Computed values

Mg2AlCr3S8 in R-3m
functional: r²SCAN shifted to the HSE06 gap
onset of direct absorption at 1 per μm: 3.14 eV
computed onset above band gap: 0.31 eV
onset of direct absorption at 10 per μm: 3.21 eV
direct absorption at 589 nm: 0.00 per μm
efficiency of an ideal solar cell 0.5 μm thick by direct absorption: 2.8 %

Cs₄SnS₄ in P4₂/nmc, No. 137
functional: r²SCAN+rVV10 shifted to the HSE06 gap
onset of direct absorption at 1 per μm: 3.85 eV
computed onset above band gap: 0.33 eV
onset of direct absorption at 10 per μm: 4.06 eV
direct absorption at 589 nm: 0.00 per μm
efficiency of an ideal solar cell 0.5 μm thick by direct absorption: 0.3 %

Na₂UO₄ in Cmmm, No. 65
functional: r²SCAN shifted to the HSE06 gap with spin–orbit coupling
onset of direct absorption at 1 per μm: 4.27 eV
computed onset above band gap: 0.56 eV
onset of direct absorption at 10 per μm: 4.64 eV
direct absorption at 589 nm: 0.00 per μm
efficiency of an ideal solar cell 0.5 μm thick by direct absorption: 0.2 %

CsTl₂Br₂Cl in I4/mmm, No. 139
functional: r²SCAN+rVV10 shifted to the HSE06 gap
onset of direct absorption at 1 per μm: 3.55 eV
computed onset above band gap: 0.02 eV
onset of direct absorption at 10 per μm: 4.20 eV
direct absorption at 589 nm: 0.00 per μm
efficiency of an ideal solar cell 0.5 μm thick by direct absorption: 1.1 %

Mg₃WN₄ in Pmn2₁, No. 31
functional: r²SCAN shifted to the HSE06 gap
onset of direct absorption at 1 per μm: 4.98 eV
computed onset above band gap: 0.15 eV
onset of direct absorption at 10 per μm: 5.06 eV
direct absorption at 589 nm: 0.00 per μm
efficiency of an ideal solar cell 0.5 μm thick by direct absorption: 0.0 %

Fr3IrF6 in C2/m
functional: r²SCAN shifted to the HSE06 gap
onset of direct absorption at 1 per μm: 5.73 eV
computed onset above band gap: 1.72 eV
onset of direct absorption at 10 per μm: 8.15 eV
direct absorption at 589 nm: 0.00 per μm
efficiency of an ideal solar cell 0.5 μm thick by direct absorption: 0.0 %

Tl₂MnTe₃O₁₂ in R3̄m, No. 166
functional: r²SCAN shifted to the HSE06 gap
onset of direct absorption at 1 per μm: 3.28 eV
computed onset above band gap: 0.18 eV
onset of direct absorption at 10 per μm: 3.82 eV
direct absorption at 589 nm: 0.00 per μm
efficiency of an ideal solar cell 0.5 μm thick by direct absorption: 2.5 %

Cs₂NaCo(CN)₆ in P2₁/c, No. 14
functional: r²SCAN shifted to the HSE06 gap
onset of direct absorption at 1 per μm: 6.95 eV
computed onset above band gap: 0.08 eV
onset of direct absorption at 10 per μm: 7.69 eV
direct absorption at 589 nm: 0.00 per μm
efficiency of an ideal solar cell 0.5 μm thick by direct absorption: 0.0 %

NaMnNpBr₆ in P3̄1c, No. 163
functional: r²SCAN+U+rVV10 shifted to the HSE06 gap
onset of direct absorption at 1 per μm: 4.61 eV
computed onset above band gap: 0.81 eV
onset of direct absorption at 10 per μm: 4.80 eV
direct absorption at 589 nm: 0.00 per μm
efficiency of an ideal solar cell 0.5 μm thick by direct absorption: 0.0 %

BaCO₃ in C2/m, No. 12
functional: r²SCAN shifted to the HSE06 gap
onset of direct absorption at 1 per μm: 7.19 eV
computed onset above band gap: 1.16 eV
onset of direct absorption at 10 per μm: 7.69 eV
direct absorption at 589 nm: 0.00 per μm
efficiency of an ideal solar cell 0.5 μm thick by direct absorption: 0.0 %

Rb2MoO4 in Pnma
functional: r²SCAN shifted to the HSE06 gap
onset of direct absorption at 1 per μm: 6.18 eV
computed onset above band gap: 0.03 eV
onset of direct absorption at 10 per μm: 6.24 eV
direct absorption at 589 nm: 0.00 per μm
efficiency of an ideal solar cell 0.5 μm thick by direct absorption: 0.0 %

CsRb₂Ba₂Br₇ in Imm2, No. 44
functional: r²SCAN+rVV10 shifted to the HSE06 gap
onset of direct absorption at 1 per μm: 5.53 eV
computed onset above band gap: 0.21 eV
onset of direct absorption at 10 per μm: 6.25 eV
direct absorption at 589 nm: 0.00 per μm
efficiency of an ideal solar cell 0.5 μm thick by direct absorption: 0.0 %

KNO₃ phase IV
functional: r²SCAN shifted to the HSE06 gap
onset of direct absorption at 1 per μm: 5.61 eV
computed onset above band gap: 0.14 eV
onset of direct absorption at 10 per μm: 6.79 eV
direct absorption at 589 nm: 0.00 per μm
efficiency of an ideal solar cell 0.5 μm thick by direct absorption: 0.0 %

SrBiF5 in Pbcm
functional: r²SCAN shifted to the HSE06 gap with spin–orbit coupling
onset of direct absorption at 1 per μm: 6.30 eV
computed onset above band gap: 0.03 eV
onset of direct absorption at 10 per μm: 6.43 eV
direct absorption at 589 nm: 0.00 per μm
efficiency of an ideal solar cell 0.5 μm thick by direct absorption: 0.0 %

KEuGe₂O₆ in C2/c, No. 15
functional: r²SCAN shifted to the HSE06 gap
onset of direct absorption at 1 per μm: 3.29 eV
computed onset above band gap: 0.00 eV
onset of direct absorption at 10 per μm: 3.29 eV
direct absorption at 589 nm: 0.00 per μm
efficiency of an ideal solar cell 0.5 μm thick by direct absorption: 2.3 %

KErSnCl₆ in P312, No. 149
functional: r²SCAN+rVV10 shifted to the HSE06 gap
remark: 4f levels left out
onset of direct absorption at 1 per μm: 4.80 eV
computed onset above band gap: 0.07 eV
onset of direct absorption at 10 per μm: 4.89 eV
direct absorption at 589 nm: 0.00 per μm
efficiency of an ideal solar cell 0.5 μm thick by direct absorption: 0.0 %